Within DFT (PBEsol), ZrTaSi [P4/nmm] is found to have a softest optical mode frequency at q = 0 (negative if unstable) of 132.6 cm^-1, a phonon-limited in-plane resistivity ρab at room temperature of 12.31 μΩ-cm, a ρc (phonon-limited, 300 K) of 35.66 μΩ-cm, a λ of 0.239 and a mean free path of electrons at room temperature of 10.93 nm.
Within PET-OMat-S (machine-learned potential), MgZn₂Te₃ [P3m1] is found to have a softest optical mode frequency at q = 0 (negative if unstable) of 33.18 cm^-1.
Ba₃PdAs₄ [Immm] was studied in PET-OMAD-S (machine-learned potential), where its softest optical mode frequency at q = 0 (negative if unstable) equals 52.11 cm^-1.
Within PET-OMat-S (machine-learned potential), TiRhAg₂ [I4/mmm] is found to have a softest optical mode frequency at q = 0 (negative if unstable) of 87.29 cm^-1.
Na₂ScInCl₆ [R3] was studied in PET-OMat-S (machine-learned potential), where its softest optical mode frequency at q = 0 (negative if unstable) equals 43.77 cm^-1.
ZrMoTi₂Si₄ [Pm] was studied in PET-OMAD-S (machine-learned potential), where its softest optical mode frequency at q = 0 (negative if unstable) equals 166.3 cm^-1.
Within PET-MAD-S 1.6+D3(BJ) (machine-learned potential), SiAsS [P1̄] is found to have a softest optical mode frequency at q = 0 (negative if unstable) of 103.1 cm^-1.
Mg₃Mn₃Se₄Te₂ [P3m1] was studied in DFT (r2SCAN) (remark: not the ground state), where its softest optical mode frequency at q = 0 (negative if unstable) equals 23.78 cm^-1.